HfZrO$_{4}$ (space group P$\bar{1}$), As$_\text{O}$, at the 2i position of the ordered alloy, a site surrounded by 1 Hf, 2 Zr and 1 O atoms at 2.20 Å on average / DD-RSH-CAM / As–Hf nearest-neighbour bond length for charge -1 2.47 Å / As off-site displacement, q = -1 1.00 Å